{"formula": "Ba2Cu(PO4)2", "sg": "C2/m", "case": "at 600 K", "xc": "r²SCAN", "frequency below which heat is carried in 100 nm grains (50%) [cm-1]": 58, "frequency below which heat is carried in 100 nm grains (90%) [cm-1]": 314}